Computed values

compound, symmetry, system, functional, remark, result
NiKAs, "Pnma, #62", -, r2SCAN, -, volume 25.2 Å³/atom
Be2SrN2, "I4/mcm, #140", -, r2SCAN, -, calculated least direct gap 2.46 eV
Th2GaAs, P4/mmm, (001) surface, RPBE, -, adsorption energy of N by RPBE -1.18 eV
BiHf2, "C2/m, #12", -, r2SCAN+rVV10, -, density 13.38 g/cm³; energy above competing phases 31 meV/atom; cohesive energy 5.52 eV/atom; states at Fermi level 0.38 per eV per atom
"3C-SiC, doped with 10^19.2 cm⁻³ Al, grown at 1600 °C with anion share 1", -, -, HSE06 defect energies in mass action, -, log10 of the holes per cm³ 18.98; supersaturation -0.225 eV
Rh3HfB, "Pm-3m, #221", (110) slab, r2SCAN+rVV10, -, surface energy 2.85 J/m2
Pt/Ge(110) interface with an interlayer of 3 atomic layers of ZnSe, -, -, PBEsol, -, log10 of the density of mid-gap states 13.36 per eV and cm²; work of separation 0.930 J/m²
"Cl (CN = 4) neighboring Ti and Si (Y2O3 host, Δμ(O) = −4 eV)", -, -, HSE06, -, optical depth of the first electron 3.57 eV; binding energy 0.489 eV
UAsSe, P4/nmm, -, r2SCAN, -, energy of formation -1.34 eV/atom
Ni5Pr4Ba, "Cmcm, #63", -, PBEsol, -, density 7.00 g/cm³; states at Fermi level 0.99 per eV per atom
CdHfO3, R3c, -, r2SCAN, -, density 8.82 g/cm³; energy above competing phases 19 meV/atom; cohesive energy 5.96 eV/atom
PtHfGe, "Pnma, #62", -, r2SCAN, -, density 14.71 g/cm³; energy above competing phases 108 meV/atom; cohesive energy 6.27 eV/atom; states at Fermi level 0.05 per eV per atom
arsenic-doped silicon (4×10¹⁴ cm⁻³) at a strain of +0.45%, -, -, VASP (r2SCAN), the next with an even envelope, splitting to the next level 4.67 meV
Tl4CdPt3Cs2, "P6/mmm, #191", -, r2SCAN, -, energy above competing phases -17 meV/atom
YH, P42/mmc, (111) surface, r2SCAN+rVV10, -, surface energy 1.45 J/m2
Ca6WH12, R-3, -, r2SCAN+rVV10, -, net moment 0.00 μB/atom